Calculated properties

a-InGaO (In:Ga = 1:2), O atom (bonded to 1 In and 2 Ga; 3.69 Å from the defect) at an O vacancy holding one H (charge -1; as H on metal; the missing O was bonded to 1 In and 3 Ga; nearest metals Ga at 1.4 Å, Ga at 2.0 Å, Ga at 2.3 Å, In at 3.1 Å and Ga at 3.3 Å) by HSE06 on r2SCAN geometries (remark: such values missed their lab check; a learned potential made the glass; metals trap two of the electrons, and in HSE06 such forms are almost never as stable as charge +1) => quadrupole coupling C_Q of ¹⁷O 5.26 MHz
SiO2 on GaN(1-100), Ga atom (bonded to 3 N at 1.93 to 1.96 Å; 1.9 Å from the defect's centre; 4.4 Å into the GaN from the interface) (the higher in binding energy of 2 such) at an N vacancy (charge +1; 3.4 Å into the GaN from the interface) in a stack by HSE06 (remark: one small model of the interface) => intrinsic-atomic-orbital (IAO) charge of Ga (ground state) 0.65 e
α-Ga2O3 (R-3c) with a 3.12% Zr fraction on the Ga sublattice (1.3×10²¹ cm⁻³), neutral dopants arranged periodically, fixed undoped r2SCAN cell, without spin-orbit interaction by HSE06 on r2SCAN geometries (remark: not checked against measurements) => Fermi level above the conduction band edge (undoped host with as many electrons in jellium) 1.335 eV
SiH3N(CH3)2 adsorbate on a tetragonal WSi2(112) slab with Si termination and a pre-existing Br adlayer of 6.4 atoms nm⁻², slab area 1.24 × 10⁻¹⁴ cm² per cell by r2SCAN+rVV10//rev-vdW-DF2 (remark: the same calculation in rev-vdW-DF2 missed its lab check on clean surfaces; the surface itself rearranges; the layer has a lower arrangement that the search missed) => adsorption energy (negative if bound) -0.47 eV
Cu (Fm-3m), Ni-P pair (Ni on Cu's site and P on Cu's site), 108-site supercell by r2SCAN (remark: not checked against measurements; may not be converged with the k-mesh; only an order of magnitude, with no vibrational entropy) => log10 of the equilibrium pairing constant (the pairs' concentration over the product of the lone atoms', all per host atom, in dilute solution at 100 °C) 3.1, log10 of the equilibrium pairing constant (the pairs' concentration over the product of the lone atoms', all per host atom, in dilute solution at 400 °C) 2.3
adsorbed CO on the mixed Co/Si-terminated (100) surface of CoSi with a CO precoverage of 3.4 per nm², slab area 1.17 × 10⁻¹⁴ cm² per cell by rev-vdW-DF2 (remark: this method missed its lab check on clean surfaces) => adsorption energy (negative if bound) -2.10 eV, change in adsorption energy from the clean surface (positive if weaker) -0.02 eV
C2H4 on hydroxyl-covered monoclinic HfO2 (-111) with μ1-OH, bridging OH and H2O densities of 2.3, 2.3 and 2.3 nm⁻², respectively, molecular adsorption, coverage 0.76 nm⁻² by r2SCAN+rVV10 => net Bader charge on the adsorbate 0.02 e, vacuum level shift on adsorption -0.10 eV
cubic Rh (Fm-3m), under uniaxial tension along [221], all other stress components relaxed by r2SCAN (remark: past the first instability in r2SCAN) => distance between the Rh-Rh neighbours that the load stretches most (at 8.8% tensile strain) 2.922 Å, distance between the Rh-Rh neighbours that the load stretches most (at 10% tensile strain) 2.962 Å, distance between the Rh-Rh neighbours that the load stretches most (at 11.2% tensile strain) 3.005 Å, distance between the Rh-Rh neighbours that the load stretches most (at 12.5% tensile strain) 3.051 Å
short-circuited W(110)/Hf0.5Zr0.5O2(001)/W(110) capacitor with a polar Pca2_1 film, 8 cation planes thick, ordered alloy, bcc W strained to the oxide's in-plane lattice, abrupt single-domain model, P relative to fluorite (cubic), top W electrode with its interface plane replaced by Ti, P away from the top interface by TASK on r2SCAN+rVV10 geometries (remark: the same calculation in HSE06 missed its lab check) => electron barrier (interface that the polarization points away from) 1.44 eV, electron barrier (interface that the polarization points toward) 2.41 eV, hole barrier (interface that the polarization points away from) 3.93 eV, hole barrier (interface that the polarization points toward) 2.96 eV
β-Ga2O3 (C2/m) with 5.56% I occupancy of the O sublattice (N_I = 3.2×10²¹ cm⁻³), neutral dopant superlattice, 3 Ga nearest neighbors, 1 of them tetrahedrally coordinated, lattice fixed at the undoped r2SCAN value, without SOC by LAK on r2SCAN geometries (remark: the same calculation in HSE06 missed its lab check; the mass is rough, as the band is strongly mixed) => optical effective mass of the electrons 0.652 m_e, unscreened plasma energy 2.59 eV
Sn/W2N(001) (single adatom, clean surface, tetragonal β-Mo2N structure type) by rev-vdW-DF2 (remark: the surface is metastable, as it has a lower form) => distance to the nearest N atom (at the easiest hop's saddle) 2.53 Å, height above the clean surface's outermost atom (at the easiest hop's saddle) 2.04 Å, Bader charge (at the easiest hop's saddle) 0.15 e, magnitude of its Hirshfeld spin moment (at the easiest hop's saddle) 0.00 μB
a bilayer of GaSe-type Ga2SSe (Se-Ga-Ga-S from the bottom) on PtSe2 in AbC AccA stacking, sites lettered from the bottom, anions in capitals, strained to a common lattice by HSE06 on r2SCAN+rVV10 geometries (remark: not checked against measurements) => calculated band gap 1.9 eV